Computed values

Formula & Space group & System & Theory & Remark & Result \\
\hline
NdP$_{3}$O$_{9}$ & C222$_{1}$ & - & HSE06 with spin-orbit coupling where it matters, over all directions & without spin-orbit coupling & mean electron effective mass 0.63 m_e \\
Cu$_{2}$Al$_{2}$Te$_{3}$Se & C2 & - & r2SCAN+rVV10 & - & volume 25.6 Å³/atom \\
MgZn$_{3}$O$_{4}$ & Cm & (31$\bar{3}$) slab & r²SCAN & - & surface energy 1.26 J/m2 \\
Ho$_{3}$GaO$_{6}$ & Cmc2$_{1}$ & - & DD-r2SCANH & 4f levels left out & excess of the least direct gap over the band gap by DD-r2SCANH 0.13 eV \\
RuMo$_{17}$N$_{36}$ & Cm & (10$\bar{1}$) slab & r²SCAN & may be polar & surface energy 2.13 J/m2 \\
CaPtIn & Pnma & (010) slab & r²SCAN & on (010), with the saddle 0.86 eV below the gas & barrier to splitting gaseous H2O in r2SCAN 0.00 eV \\
anti-ThCr2Si2-type La$_{2}$BiO$_{2}$ & - & - & r²SCAN & - & share of the equilibrium shape on {001} 0.0 % \\
La$_{3}$SnO$_{6}$ & R$\bar{3}$ & - & r2SCAN+rVV10 & - & volume 17.4 Å³/atom \\
Y$_{6}$GaSe$_{3}$S$_{2}$ & C2/m & neutral Ga monovacancy & r2SCAN+rVV10 & - & change of the net moment by a vacancy 0.00 μB \\
In$_{3}$Ge$_{2}$Se$_{6}$ & P312 & treated as non-magnetic & HSE06+D3 & - & density 5.21 g/cm³ \\
CsSnTeSe$_{2}$ & P$\bar{1}$ & - & HSE & - & computed least direct gap 1.71 eV; computed band gap with spin-orbit coupling 1.34 eV \\
orthorhombic Gd$_{2}$TiO$_{5}$ & - & - & r²SCAN & - & elongation of the equilibrium shape 1.21; flatness of the equilibrium shape 1.13; share of the equilibrium shape on its main form of face 51 %; mean surface energy of the equilibrium shape 1.005 J/m²; formation energy of a 5 nm particle -3.546 eV per atom; sphericity of the equilibrium shape 0.88 \\
KCdCl3 & Pnma & - & the study of doping limits (r2SCAN, against HSE06's band edges) & - & n-type doping limit below the conduction-band bottom 0.90 eV; p-type doping limit above the valence-band top 0.38 eV \\
ScTiN & Pnma & neutral N vacancy, N-rich & r²SCAN & - & formation energy 4.74 eV \\
Ca$_{2}$Nd$_{2}$NiMnO$_{8}$ & P2$_{1}$ & - & r²SCAN & - & density 5.88 g/cm³; energy above competing phases 36 meV/atom \\
ZrTi$_{2}$Co$_{3}$ & P4/mmm & (110) slab & r²SCAN & - & work function 4.00 eV \\